Computed values

WZ InAs, (213̄0) facet, top layer InAs, then InAs, from the bulk band edges by HSE06 -> electron affinity 4.68 eV [experiment: InAs (F-43m): electron affinity 4.9 eV (300 K)]